First-principles data

When a (11-20)-oriented Ge1 Ru1 Ta1 surface [No. 187] (10.6 Å thick) is calculated with WC, the electron work function is 4.62 eV. When substitutional In on the Mg site in Mg1 S2 Se1 Zn2 [No. 8] (1/6 substitution) is calculated with HSE06 hybrid DFT, the computed maximum gap around the Fermi energy is 2.192 eV and the computed HOMO-LUMO gap is 0.000 eV.